{"formula": "α-cristobalite SiO2(101) with 4.9 single silanols per nm²", "case": "etch step (*O)2HfF2 + H2O(g) → (*O)HfF2(OH) + *OH (H2O breaking the Hf-O back bond; once the site has reacted with 1 HF; Hf in place of the reacting Si atom; the site also has a dative bond to *OH), 1.63 nm² cell", "xc": "r2SCAN+rVV10", "d(Hf–O) of the new bond in the product [Å]": 1.96, "d(O–H) of the new bond in the product [Å]": 0.98}
{"formula": "amorphous HfO2 surface with an OH density of 6.7 nm⁻²", "case": "reaction OH* + Si(nBu)(OH)3 → C4H11O3Si* + H2O (Si(nBu)(OH)3 = butyltrihydroxysilane), simulation cell cross-section 1.19 nm²", "xc": "r2SCAN+rVV10", "remark": "one patch of a glass that a learned potential made", "d(Hf–O) of the new bond in the product [Å]": 2.05}
{"formula": "hydroxylated α-Al2O3(0001) with 15.3 bridging OH/nm²", "case": "reaction O-H* + Hf(OMe)4 → O-Hf(OMe)3* + MeOH (first ligand exchange), periodic surface cell, 1.37 nm²", "xc": "r2SCAN+rVV10", "d(Hf-O) of the new bond, product [Å]": 2.05}